optB88-vdW//rev-vdW-DF2 predicts that the reaction Al(CH3CH(CH2)CH3)3I* → Al(CH3CH(CH2)CH3)2I* + CH3CH(CH2)CH3* on Al/Cu-terminated θ-CuAl2(101) (remark: the same calculation in rev-vdW-DF2 missed its lab check; an earlier saddle may be higher; only an estimate, as no saddle converged) has an activation barrier relative to the adsorbed reactant of 0.35 eV.
RPBE//rev-vdW-DF2 gives SiH2Cl2* → SiH2Cl* + Cl* over RuSi(110) in the CsCl structure type, Ru/Si-terminated, carrying 3.1 PF3/nm² (cell cross-section 0.97 nm^2) (remark: it may split as it lands; the barrier may be too high, as the path starts above the reactants' lowest state) an activation barrier relative to the adsorbed reactant of 1.00 eV.
optB88-vdW//rev-vdW-DF2 gives the loss of one I atom from adsorbed SiICH2CHCH2 to the Co/Si-terminated CoSi2(110) surface, leaving SiCH2CHCH2* and I* (remark: the same calculation in rev-vdW-DF2 missed its lab check; the surface itself rearranges) an activation barrier relative to the adsorbed reactant of 0.62 eV.
RPBE//rev-vdW-DF2 predicts that the reaction Rh(CH2CHCH2)(CO)2* → Rh(CH2CHCH)(CO)2* + H* on Si-terminated MnP-type RhSi(011) (axes b < a < c) precovered with 3.8 N(CH3)2 per nm² (cell cross-section 1.58 nm^2) (remark: the reactant is unbound in this method, so this means little) has an activation barrier relative to the adsorbed reactant of 1.82 eV.